Simulation summary

## TiAl (space group P-6m2), at 8 GPa
PBEsol results
lowest optical phonon at the zone centre (negative if imaginary): 193.6 cm⁻¹

## Sr2TiSnO6 (space group P4/mmm, #123)
RPBE results
remark: doubtful: it includes the strain energy of another functional's geometry
formation energy: -2.4 eV per atom

## δ-NbN
AM05 results
remark: doubtful
density of states at the Fermi level: 0.471 states/eV per atom
mean Fermi velocity: 8.340 10⁵ m/s

## Mg2ZnO3 (space group Immm, #71), (001)-plane biaxial strain: +3%
PBEsol results
lattice constant a: 3.086 Å
lattice constant b: 4.356 Å
lattice constant c: 8.830 Å
density: 4.532 g/cm³
mean distance to the nearest neighbour: 2.126 Å
shortest distance from Zn to its first shell of neighbours: 2.152 Å

## Sc2H3Br3 (space group R32, #155)
vdW-DF-cx results
lowest optical phonon at the zone centre (negative if imaginary): 102.0 cm⁻¹

## eskolaite (Cr2O3), under uniaxial strain of +2.25% in the [11-20] direction, other dimensions fixed
rigid-ion Morse (force field) results
energy relative to the unstrained cell: 5.962 meV/atom
uniaxial stress, positive in tension: 8.536 GPa

## Ir2Co3Ni (space group C2/m), +2.4% uniaxial strain along [001]
LDA results
density of states within about 0.2 eV of the Fermi level: 1.427 states/eV per atom
spin polarisation near the Fermi level: -10.11 %
largest spin moment on one atom: 1.454 μB

## YGaAlN3 (space group P3m1, #156)
LDA (VWN) results
hole mass (harmonic mean over directions): 0.561 m_e

## BaSrHf2O6 (space group I-42m, #121), (110)-plane biaxial strain: +2%
PBE results
calculated band gap: 3.8 eV

## CuAl3 (space group I4/mmm)
PBEsol results
lattice constant a: 3.897 Å
lattice constant c: 7.794 Å
density: 4.054 g/cm³
mean distance to the nearest neighbour: 2.756 Å

## AgCrSSe (space group R3m, #160), +1.5% uniaxial strain parallel to [0001]
PET-OMat-S (machine-learned potential) results
volume: 20 Å³ per atom

## B20 NiSi, under uniaxial strain of +3% in the [110] direction, other dimensions fixed
LDA (VWN) results
density of states within about 0.2 eV of the Fermi level: 0.360 states/eV per atom

## WHfV2O8 (space group Cmmm, #65), treated as non-magnetic
vdW-DF results
remark: doubtful: it includes the strain energy of another functional's geometry
energy relative to the ferromagnetic start: 380.3 meV per V atom

## KTaO3 (space group Pm-3m, #221), initial symmetry P4/mbm
vdW-DF-cx results
remark: doubtful: it includes the strain energy of another functional's geometry
energy relative to the Pnma structure: -283.0 meV/atom

## fcc Pd
WC+SOC results
density of states within about 0.2 eV of the Fermi level: 2.171 states/eV per atom
mean Fermi velocity: 2.765 10⁵ m/s

## ZnGeTi2O6 (space group R3, #146)
PBE results
elastic constant C33: 140.4 GPa
elastic constant C44: 19.31 GPa
Poisson's ratio (Hill average): 0.390
longitudinal speed of sound in a polycrystal: 6.019 km/s
transverse speed of sound in a polycrystal: 2.555 km/s
elastic Debye temperature: 382.4 K

## CdZn2Te3 (space group C222_1, #20)
revPBE+D3 results
mean electron effective mass: 0.09 electron masses

## PdNi (space group R-3m, #166), (0001)-plane biaxial strain: -0.75%
MEAM (force field) results
volume: 13 Å³ per atom

## RbNaFeO2 (space group C2/c)
r2SCAN results
largest spin moment on one atom: 3.550 μB

## NiAs-type MnSb (space group P6_3/mmc, #194), FM state
RPBE results
net magnetic moment: 1.7 μB per atom
experiment: MnSb (P63/mmc): saturation moment per atom 1.75 μB (0 K)

## L10 PtMn
LDA results
remark: not the ground state; doubtful: it relaxed to a cell whose proportions differ from the given one's by over 8%
density of states within about 0.2 eV of the Fermi level: 1.296 states/eV per atom
mean Fermi velocity: 3.614 10⁵ m/s
spin polarisation near the Fermi level: 47.00 %
largest spin moment on one atom: 1.802 μB
experiment: ordered moment 4.3 μB (for Mn, neutron diffraction)

## TaVCr2Co2 (space group Amm2, #38)
PBE results
largest spin moment on one atom: 0.000 μB

## Zn3S2Se (space group P3m1, #156), P = 3 GPa
Stillinger-Weber (force field) results
volume: 20 Å³ per atom

## Ta2Nb4C3 (space group C2/m, #12), C2/m configuration, 39% heteroatomic pairs
PBE results
density of states within about 0.2 eV of the Fermi level: 0.351 states/eV per atom